Calculated properties

With HSE, we obtain for substitutional platinum next to substitutional nitrogen in elemental silicon (Si) (net spin moment: 0 μB for charge +1, 1 μB for charge 0) (remark: one charge is never the lowest (negative U); from an extrapolated curve; such barriers missed their lab check, and real ones can be far lower) a classical barrier for electron capture at charge state +1 (configuration-coordinate diagram) of 0.51 eV. Calculations on an arsenic monovacancy next to boron replacing gallium in gallium monoarsenide (GaAs) (M_tot = 1 μ_B at q = 0, M_tot = 0 μ_B at q = -1, metastable state at q = 0) with HISS (remark: the same atoms are lower as another defect; a lower electronic state was found; the pair isn't bound at some charges; one vibration describes it poorly; such barriers missed their lab check, and real ones can be far lower) yield a classical barrier for electron capture at charge state 0 (configuration-coordinate diagram) of 0.00 eV and an activation barrier for capture of an electron at charge 0, Marcus model of 0.00 eV. Calculations on interstitial Ta in wurtzite GaN (space group P63mc) (net spin 1 μB at charge +4 and 0 μB at charge +3, in a metastable form at charge +4) with r²SCAN (remark: the same atoms are lower as another defect; an unsure charge correction; from an extrapolated curve; such barriers missed their lab check, and real ones can be far lower) yield a classical barrier for electron capture at charge state +4 (configuration-coordinate diagram) of 0.83 eV. Calculations on Ca on Hf's site next to interstitial H in monoclinic HfO2 (space group P21/c) (net spin 1 μB at charge 0 and 0 μB at charge -1) with DD-r²SCAN (remark: one charge is never the lowest (negative U); the host also self-traps holes; from an extrapolated curve; such barriers missed their lab check, and real ones can be far lower) yield a classical hole trapping barrier from configuration-coordinate potential energy curves, defect charge -1 before capture of 0.00 eV and a Marcus hole-capture barrier, q = -1 of 0.01 eV. Calculations on a beryllium monovacancy in wurtzite beryllium monoxide (net spin moment: 3 μB for charge +1, 2 μB for charge 0) with DD-r²SCAN (remark: the carrier changes its orbital on the way; the carrier moves to other atoms on the way, and a lower barrier may exist; such barriers missed their lab check, and real ones can be far lower) yield a classical hole trapping barrier from configuration-coordinate potential energy curves, defect charge 0 before capture of 0.48 eV and a Marcus hole-capture barrier, q = 0 of 0.18 eV. Calculations on Ge on Y's site in cubic Y2O3 (space group Ia-3) (on the Y site with 6 O neighbours at a mean 2.28 Å, net spin 1 μB at charge -2 and 0 μB at charge -3) with HISS (remark: such barriers missed their lab check, and real ones can be far lower) yield a classical barrier for electron capture at charge state -2 (configuration-coordinate diagram) of 0.08 eV and an activation barrier for capture of an electron at charge -2, Marcus model of 0.08 eV. With HSE, we obtain for a single vacancy next to a single vacancy in germanium (Ge) (net spin moment: 2 μB for charge -2, 1 μB for charge -3) (remark: the spin is unsure; a lower electronic state was found; less sure for a partly filled level; from an extrapolated curve; such barriers missed their lab check, and real ones can be far lower) a classical barrier for electron capture at charge state -2 (configuration-coordinate diagram) of 0.23 eV and a classical hole trapping barrier from configuration-coordinate potential energy curves, defect charge -3 before capture of 1.25 eV. With HSE, we obtain for sodium at an interstitial site next to hafnium replacing silicon in α-quartz silicon(IV) oxide (space group P3_221, trigonal) (net spin moment: 1 μB for charge 0, 0 μB for charge -1) (remark: one charge is never the lowest (negative U); a lower electronic state was found; one vibration describes it poorly; such barriers missed their lab check, and real ones can be far lower) a classical barrier for electron capture at charge state 0 (configuration-coordinate diagram) of 0.55 eV, an activation barrier for capture of an electron at charge 0, Marcus model of 0.07 eV and a Marcus hole-capture barrier, q = -1 of 0.73 eV.